Simulation summary

[rev-vdW-DF2] α-cristobalite SiO2(101) with 4.9 single silanols per nm², band of the Si-O stretch of OH bonded to Hf and Si (one mode per cell) at the reacting site after the step O-HfCl3* + iPrOH → O-HfCl2(OiPr)* + HCl (earlier: HfCl4 binds at O-H and loses Cl as HCl), 1.6 nm² cell (remark: the product may have lower forms): average interatomic distance in the bonds that stretch = 1.681 Å
[DFT (PBEsol)] NH2/NH-terminated β-Si3N4(0001) (6.0 NH2 nm⁻², 6.0 NH nm⁻²), band of the antisymmetric N-H stretch of weakly hydrogen-bonded NH2 bonded to Si (3 modes per cell) at the reacting site before the step N-H* + SiPh(OMe)3 → N-SiPh(OMe)2* + MeOH, slab model with a cell area of 1.5 nm²: average interatomic distance in the bonds that stretch = 1.023 Å